{"formula": "amorphous In-Ga-Zn oxide (In:Ga:Zn = 10:1:1)", "case": "Ga atom (bonded to 4 O at 1.81 to 1.88 Å), defect-free, quenched sample 1", "xc": "LAK on r²SCAN geometries", "remark": "such values missed their lab check; a learned potential made the glass; the sign means little, as η is near 1", "⁷¹Ga C_Q [MHz]": 14.9}
{"formula": "amorphous Ga-Zn oxide (Ga:Zn = 1:1)", "case": "Ga atom (bonded to 4 O at 1.82 to 1.91 Å), defect-free, quenched sample 2", "xc": "HSE06 on r²SCAN geometries", "remark": "such values missed their lab check; a learned potential made the glass", "⁷¹Ga C_Q [MHz]": -17.2}